Simulation summary

Calculations on a defect pair of a Sc substitutional on Hf and a Sc substitutional on Hf in monoclinic HfO2 in P21/c with r2SCAN yield a minimum computed energy of the pair at 4.54 Å relative to the pair at its shortest separation (total charge -2) of -0.05 eV.